Relaxed structures from a DFT study of one Ar atom in amorphous Y2Si2O7

They can include metastable forms, forms that only their symmetry keeps from distorting, and reference structures, such as a clean host or a free molecule. Many lattices were held, and may come from another functional. Learned potentials proposed many of the starting structures, and made any amorphous part.

A cell of the film with one added Ar (1 Ar, 70 O, 20 Si and 20 Y atoms), relaxed in r2SCAN+rVV10:
111
Lattice="11.1289 -0.1791 0.0739 -0.1828 11.2254 0.2888 0.0682 0.2867 11.6338" pbc="T T T"
Si 10.909 10.018 0.631
O 3.459 1.229 0.752
O 5.02 6.879 0.818
O 6.142 3.533 0.974
Si 7.662 4.042 0.99
O 0.525 7.331 1.049
O 1.283 10.445 1.044
O 8.562 2.768 1.54
O 7.419 8.449 1.582
O 3.28 8.726 1.673
O 7.961 5.39 1.772
Y 5.382 1.506 1.869
Y 9.349 7.094 1.853
O 10.118 9.391 1.923
O 10.828 1.802 1.972
O 3.584 3.815 2.087
Si 4.189 7.468 2.054
O 5.671 10.517 2.151
Y 1.939 2.034 2.279
Si 6.429 9.203 2.603
O 1.133 4.421 2.695
Si 9.487 2.188 2.753
O 3.248 6.363 2.759
Y 1.378 8.777 2.872
Si 2.68 4.829 2.987
O 5.364 7.99 3.135
O 3.801 1.215 3.313
O 8.759 0.872 3.377
O 10.887 7.123 3.533
O 0.712 10.916 3.738
Y 9.65 10.244 3.923
O 9.623 3.161 4.041
O 7.282 9.458 4.022
O 8.437 6.883 4.185
O 1.182 2.142 4.443
O 2.69 4.622 4.6
O 6.362 1.982 4.652
O 2.465 8.58 4.701
Si 1.024 0.583 4.838
Y 0.384 4.217 4.848
Y 6.295 6.641 4.783
Si 9.917 7.108 4.833
O 5.837 4.664 5.162
Y 4.298 0.836 5.339
O 10.042 8.632 5.428
Y 8.742 1.688 5.536
O 10.655 0.181 5.557
Si 6.941 9.737 5.603
Si 6.123 3.186 5.735
O 10.403 5.924 5.834
O 4.401 7.085 5.863
O 5.503 10.309 5.914
O 2.034 11.289 6.048
Si 3.05 8.049 6.099
O 8.099 10.667 6.18
O 7.027 8.235 6.348
O 4.738 2.818 6.557
Y 3.449 5.088 6.555
O 7.472 3.074 6.673
O 2.063 6.918 6.797
O 10.229 2.828 6.869
O 1.199 4.444 7.159
O 3.344 9.168 7.249
Y 9.878 9.827 7.379
O 4.253 0.443 7.627
O 1.39 1.813 7.703
Y 0.114 6.65 7.729
Si 0.463 3.088 7.78
O 7.045 6.033 7.799
Si 7.609 7.564 7.807
O 9.188 7.751 7.808
Y 5.174 9.836 8.172
O 4.604 5.02 8.34
O 0.504 9.124 8.333
Y 2.069 11.117 8.284
Y 8.728 3.439 8.582
O 6.542 0.44 8.789
Y 5 2.181 8.826
Si 6.073 5.214 8.915
O 6.875 8.457 8.92
O 9.581 11.143 9.012
O 6.644 3.716 9.126
O 9.628 5.488 9.102
O 10.958 3.182 9.317
Ar 3.794 7.45 9.534
O 3.03 1.054 9.922
Si 0.854 8.899 9.916
Si 9.235 0.373 10.148
O 0.854 7.258 10.055
O 8.785 1.916 10.196
O 2.241 9.671 10.159
O 6.127 5.99 10.338
O 3.932 3.378 10.472
Si 6.325 11.202 10.635
Si 9.434 5.732 10.676
O 5.36 9.838 10.678
Si 2.928 2.245 11.019
O 10.837 9.322 10.965
O 7.828 10.656 11.035
O 8.498 4.447 11.124
O 5.754 1.103 11.188
O 8.885 7.146 11.189
Y 6.765 7.985 11.153
O 10.405 0.415 11.354
Y 10.537 2.83 11.468
O 10.813 5.298 11.536
O 1.533 2.772 11.59
Si 1.01 6.52 11.598
O 2.416 5.827 11.673
Y 4.448 5.079 11.775
Y 3.453 10.634 11.797

A cell of the film with one added Ar (1 Ar, 70 O, 20 Si and 20 Y atoms), relaxed in r2SCAN+rVV10:
111
Lattice="11.1289 -0.1791 0.0739 -0.1828 11.2254 0.2888 0.0682 0.2867 11.6338" pbc="T T T"
Si 10.921 10.078 0.566
O 3.499 1.261 0.664
O 4.984 6.828 0.884
O 0.472 7.37 0.937
O 6.058 3.566 0.974
Si 7.598 4.037 0.995
O 1.287 10.541 1.015
O 8.442 2.723 1.576
O 7.382 8.423 1.553
O 7.969 5.379 1.748
O 3.321 8.789 1.657
Y 5.46 1.452 1.761
Y 9.27 7.167 1.792
O 10.082 9.459 1.813
O 10.8 1.918 1.984
O 3.159 3.875 2.107
Si 4.183 7.505 2.09
Y 1.963 1.812 2.209
O 5.728 10.515 2.151
Ar 0.188 4.935 2.41
Si 6.434 9.175 2.619
O 3.109 6.471 2.731
Si 9.412 2.137 2.772
Y 1.436 8.786 2.85
O 3.868 1.213 3.219
O 5.355 8.008 3.167
O 8.773 0.764 3.348
Si 3.291 4.921 3.345
O 10.783 7.415 3.497
O 0.735 10.949 3.691
Y 9.681 10.144 3.892
O 7.328 9.448 4
O 9.506 3.065 4.097
O 4.706 4.91 4.103
O 8.388 6.89 4.072
O 1.132 2.171 4.362
O 2.156 4.757 4.496
O 6.426 1.986 4.722
O 2.441 8.63 4.719
Si 1.012 0.614 4.807
Y 6.239 6.345 4.754
Si 9.82 7.155 4.788
Y 0.145 4.105 5.089
Y 4.385 0.867 5.256
O 10.659 0.146 5.539
O 9.909 8.621 5.507
Y 8.664 1.539 5.58
Si 6.922 9.637 5.574
O 2.264 0.156 5.682
O 6.859 4.562 5.672
O 10.348 5.942 5.734
O 5.474 10.235 5.84
Si 6.259 3.112 5.916
O 4.338 7.046 5.852
Si 3.015 8.026 6.101
O 8.035 10.589 6.22
O 6.994 8.15 6.325
O 4.709 2.987 6.473
Y 3.333 5.08 6.46
O 1.966 6.915 6.747
O 10.113 2.815 6.892
O 7.267 2.411 7.061
O 1.063 4.415 7.215
O 3.305 9.116 7.289
Y 9.82 9.848 7.418
O 4.292 0.479 7.5
O 1.264 1.771 7.681
Y 0.028 6.67 7.679
Si 0.344 3.041 7.833
Si 7.572 7.582 7.821
O 7.013 6.08 7.942
O 9.158 7.77 7.872
Y 5.162 9.807 8.1
O 4.432 5.287 8.249
Y 2.105 11.132 8.187
O 0.534 9.247 8.255
Y 8.555 3.401 8.638
O 6.487 0.308 8.814
Y 5.085 2.113 8.784
Si 5.875 5.333 8.898
O 6.838 8.51 8.912
O 9.564 5.443 9.045
O 9.472 11.245 8.977
O 6.457 3.837 9.114
O 10.827 3.104 9.35
O 3.034 1.041 9.845
Si 0.916 8.95 9.812
O 0.786 7.316 9.912
Si 9.167 0.401 10.146
O 2.362 9.594 10.071
O 8.641 1.919 10.27
O 5.846 6.069 10.343
O 3.9 3.39 10.377
Si 9.365 5.722 10.611
O 5.335 9.757 10.744
Si 6.309 11.1 10.656
Si 2.914 2.248 10.932
O 10.932 9.423 10.867
O 8.438 4.436 11.117
O 8.81 7.133 11.125
O 7.828 10.618 11.056
O 5.75 1.047 11.161
Y 6.674 7.938 11.153
O 10.39 0.468 11.299
O 10.783 5.327 11.408
Si 0.947 6.597 11.438
O 1.506 2.72 11.544
Y 10.481 2.826 11.469
O 2.341 5.89 11.491
Y 3.451 10.628 11.732
Y 4.289 5.095 11.771

A cell of the film with one added Ar (1 Ar, 70 O, 20 Si and 20 Y atoms), relaxed in r2SCAN+rVV10:
111
Lattice="11.1289 -0.1791 0.0739 -0.1828 11.2254 0.2888 0.0682 0.2867 11.6338" pbc="T T T"
O 6.229 0.916 0.115
O 4.894 7.124 0.442
Y 3.492 10.14 0.387
Si 10.92 10.178 0.665
O 3.607 1.08 0.769
O 5.855 3.819 0.954
O 0.356 6.913 1.062
Si 7.398 4.173 1.22
O 1.247 10.628 1.237
O 7.329 8.483 1.458
Y 9.53 7.491 1.656
O 10.539 1.996 1.834
O 3.091 8.392 1.838
O 9.79 9.821 1.756
Si 4.183 7.207 1.885
Y 5.377 1.639 2.02
O 7.938 2.827 2.016
O 7.656 5.542 2.048
O 5.266 10.239 2.111
Y 1.791 1.708 2.252
O 3.777 5.671 2.29
O 3.693 3.037 2.519
Si 6.258 9.074 2.508
O 1.413 4.169 2.689
Si 9.267 2.254 2.782
O 5.374 7.684 2.984
Si 2.993 4.381 3.057
O 3.259 0.239 3.195
O 11.001 8.178 3.44
Y 1.93 9.546 3.376
O 8.75 0.869 3.47
O 8.862 7.077 3.878
O 7.118 9.418 3.892
Y 9.573 10.156 3.939
O 0.458 11.187 3.853
Y 6.865 6.217 4.024
Ar 1.964 6.878 3.99
O 9.636 3.174 4.076
O 5.685 1.771 4.525
O 1.244 2.178 4.593
Y 0.464 4.205 4.736
O 6.372 4.36 4.746
O 2.951 4.559 4.668
Si 10.235 7.425 4.692
Si 0.895 0.684 5.044
Y 4.117 0.162 5.166
O 3.059 9.13 5.189
O 10.723 6.108 5.507
Si 6.943 9.496 5.525
Y 8.862 1.591 5.583
Si 5.975 3.024 5.564
O 10.154 8.73 5.645
O 10.585 0.241 5.805
O 7.246 7.953 6.018
O 8.095 10.497 6.037
O 5.567 10.025 6.085
O 4.411 7.088 6.233
O 1.824 11.182 6.207
Si 3.257 8.202 6.527
O 7.243 2.595 6.583
O 4.736 3.345 6.581
Y 3.43 5.231 6.703
O 10.279 2.911 6.777
O 1.973 7.231 6.952
O 1.178 4.559 7.131
O 4.305 0.631 7.387
Y 9.767 9.816 7.513
O 6.952 6.017 7.637
Si 7.609 7.495 7.586
Si 0.496 3.144 7.715
Y 0.047 6.568 7.674
O 1.518 1.935 7.761
O 9.206 7.609 7.798
O 3.502 9.223 7.792
Y 5.368 10.178 8.333
Y 2.151 11.15 8.422
O 9.495 0.34 8.469
Y 8.644 3.211 8.509
Y 4.909 2.398 8.6
O 6.953 8.569 8.628
O 0.427 9.477 8.596
O 4.492 5.212 8.693
Si 6.1 5.326 8.853
O 6.63 3.811 9.03
O 6.447 0.823 9.075
O 9.287 5.308 9.11
O 10.918 3.209 9.207
Si 9.287 0.513 10.047
O 3.267 0.888 9.958
O 0.77 7.272 9.978
Si 0.881 8.912 10.057
O 6.311 6.154 10.227
O 8.823 2.025 10.36
O 2.307 9.548 10.388
O 3.969 3.268 10.471
Si 6.628 0.213 10.582
Si 9.261 5.631 10.684
O 5.478 10.06 10.749
O 7.956 10.701 10.899
O 10.668 0.446 10.981
Y 6.828 8.14 11.006
Si 3.077 2.076 11.058
O 10.783 5.149 11.235
O 8.878 7.112 11.19
Y 10.698 2.878 11.347
Y 4.436 5.252 11.303
O 10.921 9.188 11.269
O 2.346 5.695 11.404
Si 0.927 6.371 11.442
O 8.424 4.483 11.503
O 1.628 2.544 11.581

A cell of the film with one added Ar (1 Ar, 70 O, 20 Si and 20 Y atoms), relaxed in r2SCAN+rVV10:
111
Lattice="11.1289 -0.1791 0.0739 -0.1828 11.2254 0.2888 0.0682 0.2867 11.6338" pbc="T T T"
O 6.247 1.002 0.261
O 4.702 7.257 0.368
Y 3.371 10.117 0.4
Si 10.913 10.144 0.722
O 3.555 1.068 0.771
O 0.26 6.968 0.988
O 5.887 4.147 1.067
Si 7.466 4.21 1.136
O 1.232 10.643 1.248
Y 9.374 7.474 1.436
O 7.232 8.493 1.404
O 10.601 1.997 1.802
O 2.899 8.43 1.824
O 8.02 2.837 1.855
Si 4.05 7.305 1.851
O 9.91 9.662 1.903
O 8.122 5.442 2.021
O 3.593 5.761 2.144
O 5.208 10.277 2.083
Y 5.219 1.438 2.163
Y 1.772 1.71 2.245
Si 6.159 9.057 2.489
O 3.67 3.124 2.574
O 1.352 4.171 2.593
Si 9.321 2.338 2.691
O 5.194 7.796 2.901
Si 2.905 4.497 2.968
O 3.259 0.274 3.218
O 8.803 1.014 3.471
Y 1.854 9.42 3.467
O 9.219 7.384 3.668
O 0.768 7.531 3.825
O 0.386 11.156 3.833
O 9.672 3.47 3.853
O 7.021 9.483 3.859
Y 9.414 10.196 3.981
Y 8.341 5.284 4.193
O 5.596 1.605 4.545
O 1.133 2.221 4.543
O 2.779 4.884 4.557
Ar 5.665 5.859 4.588
Y 0.564 4.329 4.655
Si 10.524 7.386 4.682
Si 0.794 0.714 4.996
O 7.25 3.596 4.966
O 3.032 9.063 5.217
O 10.255 5.959 5.522
O 10.382 8.774 5.521
Si 6.874 9.505 5.499
Y 3.822 11.27 5.507
Y 8.712 1.698 5.562
O 10.463 0.345 5.743
Si 6.036 2.729 5.656
O 8.066 10.52 5.937
O 7.275 8.02 6.018
O 5.537 10.034 6.151
O 1.688 11.186 6.187
O 4.816 3.491 6.392
O 4.274 7.179 6.641
Si 3.084 8.263 6.647
Y 3.328 5.299 6.681
O 10.085 2.96 6.782
O 6.979 2.038 6.871
O 1.751 7.31 6.945
O 1.062 4.585 7.049
O 4.223 0.762 7.361
Y 9.757 9.882 7.43
O 1.374 1.975 7.639
Si 0.359 3.185 7.645
O 6.872 6.12 7.646
Si 7.529 7.597 7.588
Y 10.989 6.375 7.774
O 9.141 7.722 7.793
O 3.34 9.417 7.795
Y 5.301 10.331 8.367
Y 2.05 11.247 8.429
Y 4.89 2.518 8.545
O 9.46 0.271 8.566
Y 8.542 3.086 8.59
O 4.408 5.044 8.587
O 6.848 8.662 8.628
O 0.345 9.583 8.597
Si 5.983 5.375 8.799
O 6.621 3.9 8.963
O 9.25 5.31 8.985
O 6.347 0.935 9.221
O 10.856 3.225 9.178
O 3.206 0.954 9.928
O 0.632 7.318 9.918
Si 0.772 8.958 10.031
Si 9.237 0.47 10.139
O 6.064 6.226 10.168
O 8.825 2.003 10.435
O 2.195 9.575 10.396
O 4.062 3.282 10.548
Si 9.158 5.644 10.551
Si 6.546 0.293 10.706
O 5.38 10.155 10.793
O 8.707 7.119 11.023
Y 6.647 8.207 10.951
O 7.857 10.725 10.989
O 10.592 0.431 11.113
Si 3.099 2.112 11.058
O 10.653 5.193 11.191
Y 10.732 2.904 11.317
O 8.277 4.497 11.299
O 2.218 5.689 11.28
O 10.811 9.209 11.264
Y 4.352 5.307 11.402
Si 0.823 6.406 11.379
O 1.649 2.603 11.557

A cell of the film (70 O, 20 Si and 20 Y atoms), relaxed in r2SCAN+rVV10:
110
Lattice="11.1289 -0.1791 0.0739 -0.1828 11.2254 0.2888 0.0682 0.2867 11.6338" pbc="T T T"
Si 10.949 10.016 0.606
O 3.465 1.235 0.747
O 5.015 6.877 0.823
O 6.147 3.516 0.937
Si 7.657 4.05 0.965
O 0.537 7.318 1.033
O 1.314 10.459 1.035
O 8.583 2.8 1.531
O 7.436 8.462 1.601
O 7.943 5.407 1.736
O 3.282 8.724 1.691
Y 5.365 1.512 1.865
Y 9.361 7.094 1.851
O 10.151 9.387 1.898
O 10.818 1.781 1.983
O 3.608 3.817 2.073
Si 4.19 7.463 2.062
O 5.666 10.517 2.134
Y 1.937 2.031 2.282
Si 6.428 9.21 2.61
O 1.156 4.398 2.695
Si 9.481 2.199 2.759
O 3.244 6.362 2.771
Y 1.382 8.778 2.878
Si 2.704 4.817 2.99
O 5.369 7.992 3.138
O 3.806 1.217 3.323
O 8.725 0.893 3.376
O 10.899 7.104 3.527
O 0.722 10.927 3.732
Y 9.649 10.27 3.892
O 9.628 3.165 4.05
O 7.273 9.486 4.029
O 8.439 6.893 4.166
O 1.196 2.145 4.455
O 2.712 4.605 4.603
O 6.327 1.979 4.726
O 2.467 8.617 4.711
Si 1.028 0.585 4.839
Y 0.396 4.224 4.848
Y 6.293 6.639 4.792
Si 9.917 7.113 4.821
O 5.843 4.663 5.205
Y 4.298 0.844 5.356
O 10.044 8.648 5.391
O 10.647 0.192 5.535
Y 8.734 1.691 5.555
Si 6.935 9.751 5.614
Si 6.11 3.194 5.801
O 10.388 5.929 5.829
O 4.389 7.072 5.819
O 5.489 10.303 5.931
Si 3.043 8.024 6.088
O 2.027 11.281 6.063
O 8.097 10.673 6.195
O 7.025 8.242 6.346
O 4.727 2.862 6.648
Y 3.442 5.085 6.582
O 7.467 3.062 6.718
O 2.031 6.886 6.73
O 10.184 2.833 6.898
O 1.183 4.415 7.16
O 3.342 9.079 7.299
Y 9.909 9.831 7.364
O 4.248 0.416 7.63
O 1.325 1.779 7.731
Y 0.119 6.638 7.72
Si 0.423 3.076 7.795
O 7.055 6.051 7.798
Si 7.621 7.581 7.803
O 9.201 7.769 7.791
Y 5.147 9.781 8.188
O 0.548 9.123 8.323
Y 2.064 11.106 8.296
O 4.501 5.371 8.409
Y 8.665 3.479 8.615
O 6.554 0.388 8.782
Y 5.024 2.102 8.875
Si 6.004 5.325 8.908
O 6.881 8.455 8.925
O 9.572 11.122 9.006
O 6.512 3.792 9.073
O 9.624 5.509 9.094
O 10.925 3.195 9.332
O 3.001 1.015 9.936
Si 0.953 8.858 9.89
O 0.883 7.222 10.028
Si 9.234 0.364 10.138
O 2.385 9.551 10.123
O 8.76 1.903 10.189
O 3.907 3.355 10.432
O 6.123 6.05 10.355
Si 6.335 11.157 10.628
Si 9.447 5.743 10.669
O 5.371 9.795 10.684
O 10.952 9.333 10.929
Si 2.911 2.229 11.013
O 7.838 10.639 11.046
O 5.737 1.07 11.149
O 8.488 4.456 11.091
O 8.914 7.16 11.19
Y 6.784 7.988 11.177
O 10.414 0.403 11.333
Y 10.529 2.82 11.469
O 10.818 5.288 11.528
O 1.523 2.76 11.594
Si 1.023 6.509 11.581
Y 4.446 5.087 11.722
O 2.433 5.824 11.652
Y 3.48 10.611 11.801

A cell of the film (70 O, 20 Si and 20 Y atoms), relaxed in r2SCAN+rVV10:
110
Lattice="11.1289 -0.1791 0.0739 -0.1828 11.2254 0.2888 0.0682 0.2867 11.6338" pbc="T T T"
O 6.18 0.949 0.154
Y 3.472 10.158 0.432
O 4.874 7.148 0.464
Si 10.941 10.118 0.677
O 3.58 1.133 0.8
O 0.419 6.963 0.938
O 5.858 3.939 1.053
O 1.264 10.616 1.221
Si 7.434 4.193 1.258
O 7.351 8.427 1.484
Y 9.593 7.369 1.655
O 10.509 1.963 1.833
O 9.917 9.628 1.838
Si 4.143 7.227 1.904
O 3.063 8.408 1.876
Y 5.32 1.771 2.043
O 7.917 2.8 2.003
O 5.237 10.15 2.044
O 7.837 5.52 2.114
O 3.606 5.736 2.239
Y 1.766 1.703 2.259
Si 6.24 9.022 2.491
O 3.597 3.141 2.614
O 1.261 4.176 2.637
Si 9.237 2.21 2.777
Si 2.812 4.503 3.025
O 5.378 7.618 2.996
O 3.241 0.249 3.202
O 0.294 7.878 3.421
Y 1.893 9.452 3.414
O 8.72 0.818 3.455
O 0.412 11.141 3.835
O 8.968 7.324 3.882
O 7.051 9.418 3.889
Y 6.981 6.272 4.048
Y 9.504 10.103 3.959
O 9.574 3.13 4.078
O 5.678 1.814 4.481
O 1.222 2.17 4.57
O 2.676 4.879 4.603
Y 0.403 4.214 4.733
O 6.382 4.417 4.726
Si 10.411 7.373 4.7
Si 0.872 0.667 5.01
Y 4.098 0.157 5.149
O 3.076 9.055 5.143
Si 5.955 3.069 5.525
Si 6.911 9.482 5.521
Y 8.814 1.575 5.574
O 10.62 6.021 5.567
O 10.4 8.738 5.585
O 10.561 0.263 5.789
O 7.201 7.931 5.995
O 8.13 10.42 5.998
O 5.578 10.072 6.113
O 1.801 11.162 6.179
O 4.415 7.095 6.32
O 4.676 3.38 6.496
Si 3.23 8.19 6.519
O 7.197 2.615 6.567
Y 3.368 5.262 6.666
O 10.224 2.884 6.792
O 1.935 7.221 6.907
O 1.136 4.544 7.136
O 4.285 0.664 7.375
Y 9.836 9.8 7.47
O 6.94 6.025 7.636
Si 7.579 7.51 7.576
Si 0.453 3.134 7.716
Y 0.02 6.552 7.675
O 9.183 7.638 7.735
O 1.479 1.927 7.753
O 3.461 9.257 7.75
Y 5.327 10.198 8.357
Y 2.14 11.167 8.411
O 9.523 0.209 8.539
Y 8.612 3.222 8.513
Y 4.873 2.446 8.57
O 6.916 8.578 8.616
O 0.478 9.463 8.554
O 4.46 5.175 8.661
Si 6.061 5.344 8.837
O 6.607 3.833 9.031
O 6.405 0.861 9.098
O 9.26 5.324 9.097
O 10.883 3.207 9.211
O 0.768 7.261 9.903
O 3.246 0.91 9.965
Si 0.909 8.905 10.022
Si 9.257 0.469 10.092
O 6.252 6.192 10.205
O 8.809 2.001 10.334
O 2.331 9.527 10.385
O 3.999 3.275 10.503
Si 6.574 0.251 10.611
Si 9.234 5.632 10.672
O 5.437 10.088 10.75
Y 6.807 8.176 11.014
O 7.888 10.707 10.953
O 10.582 0.424 11.107
Si 3.068 2.098 11.064
O 10.754 5.152 11.223
O 8.851 7.108 11.188
O 10.922 9.21 11.194
Y 4.422 5.284 11.309
O 2.325 5.637 11.296
Y 10.678 2.862 11.352
Si 0.931 6.356 11.354
O 8.39 4.487 11.495
O 1.608 2.558 11.565

A cell of the film with one added Ar (1 Ar, 70 O, 20 Si and 20 Y atoms), relaxed in r2SCAN+rVV10:
111
Lattice="11.2853 0.0111 -0.2338 0.0026 11.2191 -0.3618 -0.2313 -0.3634 11.5603" pbc="T T T"
O 8.771 9.996 -0.097
O 2.829 10.114 -0.128
Y 9.212 2.893 -0.023
O 11.217 9.2 0.011
Y 7.21 0.148 0.097
Y 8.421 6.395 0.211
Si 4.451 2.477 0.491
Y 1.556 3.044 0.753
O 5.349 1.171 1.02
O 10.459 6.152 1.075
O 8.298 4.407 1.31
Si 2.295 10.762 1.267
O 1.353 0.848 1.438
Y 5.815 7.967 1.384
O 8.498 1.39 1.457
O 10.806 3.37 1.49
Y 1.057 7.482 1.503
O 6.035 10.167 1.473
Y 10.492 0.108 1.624
O 6.367 5.925 1.715
O 3.739 7.233 1.706
O 3.602 2.946 1.79
O 8.151 7.968 1.781
Si 10.998 4.898 1.979
O 1.34 5.108 2.076
O 1.448 9.714 2.209
O 3.58 11.133 2.24
Si 5.144 0.174 2.36
Si 7.126 4.693 2.398
O 8.856 10.516 2.594
O 6.345 3.389 2.918
Si 8.838 8.949 2.88
O 10.417 8.428 3.093
Si 3.589 6.793 3.237
O 10.946 1.139 3.557
O 10.672 5.181 3.553
O 2.058 7.294 3.626
O 5.679 0.837 3.725
Y 7.992 1.263 3.661
Y 4.346 3.224 3.807
O 3.632 5.274 3.83
O 7.823 5.26 3.845
O 4.759 7.603 4.099
O 1.825 2.941 4.291
O 8.085 8.547 4.286
Y 1.093 9.286 4.362
Y 1.448 5.263 4.622
Y 9.491 6.79 4.552
Si 0.849 1.704 4.701
O 3.134 9.372 5.088
O 8.381 2.97 5.166
O 1.787 0.452 5.276
Si 7.777 4.462 5.3
Si 4.335 8.367 5.491
O 8.369 0.175 5.551
O 0.316 7.297 5.58
O 6.22 4.348 5.776
Y 4.078 0.111 5.887
O 4.753 2.236 5.866
O 5.485 9.417 5.966
O 0.031 2.13 6.171
O 8.612 5.47 6.266
Y 7.691 9.591 6.289
O 9.459 8.104 6.514
O 0.332 9.687 6.496
O 0.858 4.7 6.563
O 3.776 7.283 6.585
Si 11.111 8.208 6.616
Si 5.523 3.302 6.83
Y 8.862 1.658 6.94
Si 0.486 3.349 7.252
Y 1.103 0.429 7.551
O 6.777 2.574 7.706
O 3.174 0.079 7.787
O 4.516 4.027 7.788
O 10.322 3.466 7.871
O 7.333 0.138 8.002
O 1.597 2.616 8.167
Y 9.146 6.638 8.215
Si 3.571 7.321 8.219
O 10.271 0.687 8.305
O 0.075 7.583 8.303
O 7.435 8.111 8.398
O 2.894 8.719 8.689
Si 6.596 1.302 8.842
O 2.684 6.065 8.782
O 5.028 7.28 8.868
O 5.045 1.185 9.173
O 10.092 9.622 9.303
Y 3.555 3.03 9.384
Si 10.511 4.014 9.437
O 0.224 5.252 9.428
Si 6.219 8.187 9.5
Y 3.653 10.744 9.504
Ar 6.433 4.937 9.623
O 1.003 -0.295 9.74
Si 10.666 -0.019 9.692
O 5.701 9.722 9.817
Y 1.103 8.715 9.943
O 9.086 4.562 9.958
Si 1.721 5.582 10.022
O 7.461 1.511 10.2
O 9.307 7.292 10.286
O 11.04 2.9 10.43
O 2.258 4.243 10.721
Si 9.62 8.811 10.674
O 6.523 7.485 10.95
O 1.535 6.832 11.023
O 10.149 0.574 11.082
O 3.044 1.463 11.055
O 4.983 3.166 11.175

A cell of the film with one added Ar (1 Ar, 70 O, 20 Si and 20 Y atoms), relaxed in r2SCAN+rVV10:
111
Lattice="11.2853 0.0111 -0.2338 0.0026 11.2191 -0.3618 -0.2313 -0.3634 11.5603" pbc="T T T"
O 8.72 10.015 -0.167
O 2.833 10.139 -0.131
Y 9.176 2.868 -0.013
O 11.181 9.249 0.01
Y 7.161 0.146 0.077
Y 8.382 6.375 0.145
Si 4.47 2.541 0.492
Y 1.547 3.073 0.699
O 5.326 1.201 1.032
O 10.402 6.079 1.042
O 8.22 4.395 1.228
Y 5.798 7.98 1.345
Si 2.293 10.786 1.257
O 1.385 0.891 1.414
O 8.485 1.364 1.444
O 10.787 3.32 1.515
Y 0.94 7.488 1.5
O 6.046 10.204 1.516
Y 10.532 0.145 1.605
O 3.736 7.244 1.658
O 8.148 7.999 1.661
O 3.597 3.006 1.778
O 6.363 5.973 1.797
Si 10.991 4.859 1.964
O 1.322 5.099 2.02
O 1.402 9.76 2.18
O 3.567 11.129 2.249
Si 5.123 0.205 2.374
Si 7.112 4.687 2.38
O 8.948 10.483 2.568
Si 8.868 8.906 2.795
O 6.311 3.392 2.878
O 10.435 8.336 2.988
Si 3.547 6.836 3.191
O 10.699 5.173 3.539
O 10.996 1.107 3.566
Y 7.974 1.178 3.629
O 2.007 7.32 3.567
O 5.625 0.879 3.753
Y 4.341 3.266 3.816
O 7.911 5.174 3.801
O 3.627 5.328 3.824
O 4.661 7.701 4.062
O 8.113 8.513 4.2
O 1.835 2.982 4.276
Y 1.032 9.339 4.32
Y 9.505 6.77 4.533
Y 1.451 5.294 4.621
Si 0.875 1.735 4.698
O 8.55 2.848 5.051
O 3.042 9.455 5.052
Si 7.955 4.331 5.23
O 1.826 0.508 5.281
O 8.319 0.108 5.522
Si 4.225 8.45 5.458
O 0.303 7.344 5.556
O 6.394 4.148 5.688
Y 4.066 0.175 5.855
O 5.394 9.496 5.92
O 4.676 2.318 5.962
O 0.068 2.147 6.17
O 8.804 5.319 6.203
Ar 6.41 6.791 6.167
Y 7.63 9.551 6.242
O 9.427 8.092 6.486
O 0.259 9.747 6.45
O 0.909 4.715 6.572
O 3.622 7.374 6.551
Si 11.079 8.256 6.586
Y 8.925 1.586 6.886
Si 5.638 3.292 6.854
Si 0.528 3.361 7.26
Y 1.144 0.447 7.545
O 6.879 2.483 7.666
O 3.199 0.059 7.78
O 10.349 3.442 7.848
O 4.836 4.147 7.902
O 7.369 0.051 8.012
O 1.664 2.639 8.159
Y 9.179 6.642 8.215
Si 3.532 7.345 8.197
O 10.314 0.712 8.302
O 0.077 7.643 8.272
O 7.469 8.131 8.464
O 5.035 7.258 8.744
O 2.903 8.734 8.739
Si 6.648 1.246 8.819
O 2.65 6.084 8.77
O 5.092 1.192 9.163
O 10.108 9.649 9.29
Y 3.667 3.142 9.379
Si 10.402 4.074 9.382
O 0.143 5.303 9.395
Si 6.194 8.132 9.485
Y 3.65 10.779 9.5
O 1.033 -0.28 9.733
Si 10.695 -0.003 9.684
O 8.929 4.663 9.752
O 5.655 9.648 9.874
Si 1.654 5.6 9.993
Y 1.1 8.734 9.958
O 7.495 1.462 10.187
O 9.335 7.303 10.286
O 10.907 3.039 10.464
Si 9.6 8.837 10.647
O 2.212 4.254 10.661
O 6.447 7.315 10.885
O 3.081 1.546 11.021
O 1.462 6.831 11.016
O 10.21 0.614 11.071
O 5.038 3.227 11.188
